{"compound": "In2Ca2Te3", "space_group": "R-3m", "method": "r2SCAN meta-GGA", "ΔEf [eV per atom]": -1.2}